Within r2SCAN+rVV10, tetragonal Be1 Hf1 N2 (I-42d) is found to have a net moment of 0.00 μB per atom. cubic Os1 Sb1 Ta1 (F-43m) was studied in rev-vdW-DF2, where its net moment equals 0.00 μB per atom. orthorhombic CdSeO<sub>3</sub> (cadmium selenite) (Pnma) was studied in r2SCAN+rVV10, where its density equals 5.94 g/cm³, its energy above competing phases equals -69 meV/atom and its cohesive energy equals 3.69 eV/atom. YMnGe (P4/nmm) was studied in r²SCAN, where its lead of parallel spins over the best other order equals -115 meV per magnetic atom. Within r²SCAN, monoclinic Au1 Cl4 In1 (C2/c) is found to have a volume of 29.1 Å³ per atom. orthorhombic Ca2 Pd2 Zn1 (Immm) was studied in r²SCAN, where its volume equals 21.2 Å³ per atom. Within r²SCAN, Li3PO4 (Pnma) is found to have an energy of formation of -2.58 eV per atom. As measured, Li3PO4 (phase not stated) has a formation enthalpy of -2095.8 kJ/mol (298.15 K). Ra3Sm4O9 (P-6) was studied in r²SCAN (remark: 4f levels left out), where its calculated band gap equals 3.13 eV.